Q: What does r²SCAN+rVV10 give for a rock-salt BaO supercell with 1 of its 16 Ba atoms replaced by Mg (zero applied stress) (remark: not checked against measurements)?
A: The energy relative to 0.937 rock-salt BaO + 0.063 rock-salt MgO is 107.3 meV per formula unit.